trigonal Mn₅HgSe₃Te₃ in #156 by DFT-PBEsol => N(E) within ~0.4 eV of EF 0.589 states/eV per atom, spin polarisation in the vicinity of the Fermi level -70.76 %, maximum local spin moment 4.334 μB
Sb4TeSe3Cl4 in P3m1, -2.4% biaxial strain in the (0001) plane by rVV10 => average volume per atom 28.8 Å3/atom
MgSn2S2Se in I4mm by DFT (LDA) (remark: doubtful: it includes the strain energy of another functional's geometry) => formation energy per atom -0.81 eV atom⁻¹
rhombohedral Ti₃MoC₄ in #166 by DFT-PBEsol => C33 533.0 GPa, C44 219.3 GPa, Poisson's ratio νH in the Hill approximation 0.213, polycrystalline longitudinal sound velocity 9.722 km/s, S-wave velocity of the polycrystalline material 5.871 km/s, ΘD (elastic) 898.9 K
tetragonal K₂BaIrO₄ in #119, (001) in-plane biaxial strain of +2%, no out-of-plane cell relaxation by DFT-HSE06 => average distance from each atom to its closest neighbor 2.255 Å, shortest Ba–neighbor distance in the first coordination shell 2.915 Å, longest Ba–neighbour distance in the first coordination sphere 2.915 Å
orthorhombic WNi₂ in #63 by MS-PBEl => calculated band gap Eg 0.00 eV
orthorhombic Pd₂CoNi₄ in #44 by MACE-MPA-0 (machine-learned potential) => bulk modulus K 191 GPa
kyanite (Al₂SiO₅), under uniaxial strain of -1.5% in the [010] direction by DFT-HSE06 => longest Al–neighbour distance in the first coordination sphere 1.998 Å, mean strain normal to the load axis 0.306 %
Cs3InF6 in I4/mmm by SevenNet-l3i5+D3(BJ) (machine-learned potential) => average volume per atom 24.2 Å3/atom
hexagonal V₃Ga in #194, constrained to the V₃Sn lattice by DFT (LDA) => calculated band gap Eg 0.00 eV; vs experiment: unstrained V3Ga (β, Cr3Si type, Pm-3n): band gap = 0 eV (a metal, no gap)
monoclinic VPtTe₄ in #10 by rev-vdW-DF2 => formation energy per atom -0.28 eV atom⁻¹
rhombohedral Ba₃Sc₄O₉ in #146, constrained to the Sr₃Sc₄O₉ lattice by DFT-r2SCAN => directionally averaged hole effective mass (harmonic mean) 1.312 m_e
Sn3Ge12Si in P3m1 by MACE-MPA-0 (machine-learned potential) => average volume per atom 25.3 Å3/atom
triclinic Sr₂S₃ in #2 by DFT-HSE06 => calculated band gap Eg 2.51 eV
stannite Ag2ZnSiSe4 in I-42m by DFT-HSE06 => calculated direct band gap 1.495 eV
TaCr2AlC2 in P63/mmc by DFT-HSE06 => magnetization M 0.76 Bohr magnetons per atom